We ran DFT-r2SCAN on cubic Co2NbSn [Fm-3m] and found that its absorptive part of the interband relative permittivity at 3 eV is 23 and its absorptive part of the interband relative permittivity at 5 eV is 11. When monoclinic Zn2Ga4Sn [C2/m] is calculated with DFT-r2SCAN, the absorptive part of the interband relative permittivity at 3 eV is 7.8 and the absorptive part of the interband relative permittivity at 5 eV is 1.6. When La2NiGa12 [P4/nbm] is calculated with DFT-r2SCAN, the absorptive part of the interband relative permittivity at 0.5 eV is 78, the absorptive part of the interband relative permittivity at 0.75 eV is 54, the absorptive part of the interband relative permittivity at 1 eV is 43, the absorptive part of the interband relative permittivity at 1.25 eV is 39, the absorptive part of the interband relative permittivity at 1.5 eV is 30 and the absorptive part of the interband relative permittivity at 2 eV is 27. When tetragonal NiRh4Zn5 [P4/mmm] is calculated with DFT-r2SCAN, the absorptive part of the interband relative permittivity at 3 eV is 11 and the absorptive part of the interband relative permittivity at 5 eV is 5.6. We ran DFT-r2SCAN on orthorhombic YRhPt [Imma] and found that its absorptive part of the interband relative permittivity at 3 eV is 15 and its absorptive part of the interband relative permittivity at 5 eV is 6.2. We ran DFT-r2SCAN on tetragonal HfZr12Al3 [P4/mmm] and found that its absorptive part of the interband relative permittivity at 3 eV is 15 and its absorptive part of the interband relative permittivity at 5 eV is 7.1. We ran DFT-r2SCAN on LaAgHg [P-6m2] and found that its absorptive part of the interband relative permittivity at 3 eV is 8.4 and its absorptive part of the interband relative permittivity at 5 eV is 5.9. We ran DFT-r2SCAN on ScZr2Co [Pnma] and found that its absorptive part of the interband relative permittivity at 3 eV is 15 and its absorptive part of the interband relative permittivity at 5 eV is 7.5. When orthorhombic ScRu5Ga6 [Immm] is calculated with DFT-r2SCAN, the absorptive part of the interband relative permittivity at 3 eV is 14 and the absorptive part of the interband relative permittivity at 5 eV is 9.1. When YRu4As12 [Im-3] is calculated with DFT-r2SCAN, the absorptive part of the interband relative permittivity at 0.5 eV is 21, the absorptive part of the interband relative permittivity at 0.75 eV is 6.6, the absorptive part of the interband relative permittivity at 1 eV is 5.8, the absorptive part of the interband relative permittivity at 1.25 eV is 7.8, the absorptive part of the interband relative permittivity at 1.5 eV is 16 and the absorptive part of the interband relative permittivity at 2 eV is 16. When tetragonal La2IrZn3Ge4 [P-4m2] is calculated with DFT-r2SCAN, the absorptive part of the interband relative permittivity at 0.5 eV is 76, the absorptive part of the interband relative permittivity at 0.75 eV is 52, the absorptive part of the interband relative permittivity at 1 eV is 34, the absorptive part of the interband relative permittivity at 1.25 eV is 30, the absorptive part of the interband relative permittivity at 1.5 eV is 28 and the absorptive part of the interband relative permittivity at 2 eV is 23. We ran DFT-r2SCAN on tetragonal YSc2Ni2 [P4/mbm] and found that its absorptive part of the interband relative permittivity at 3 eV is 12 and its absorptive part of the interband relative permittivity at 5 eV is 5.9. When YTe5 [Cmcm] is calculated with r²SCAN+rVV10, the absorptive part of the interband relative permittivity at 0.5 eV is 17, the absorptive part of the interband relative permittivity at 0.75 eV is 15, the absorptive part of the interband relative permittivity at 1 eV is 14, the absorptive part of the interband relative permittivity at 1.25 eV is 26, the absorptive part of the interband relative permittivity at 1.5 eV is 14 and the absorptive part of the interband relative permittivity at 2 eV is 6.9. When rhombohedral LaAgO3 [R-3c] is calculated with DFT-r2SCAN, the absorptive part of the interband relative permittivity at 3 eV is 3.8 and the absorptive part of the interband relative permittivity at 5 eV is 1.0. When tetragonal HfCuAg [P4/nmm] is calculated with DFT-r2SCAN, the absorptive part of the interband relative permittivity at 3 eV is 11 and the absorptive part of the interband relative permittivity at 5 eV is 11. We ran DFT-r2SCAN on tetragonal SrAgInSn2 [I-4m2] and found that its absorptive part of the interband relative permittivity at 3 eV is 17 and its absorptive part of the interband relative permittivity at 5 eV is 4.6.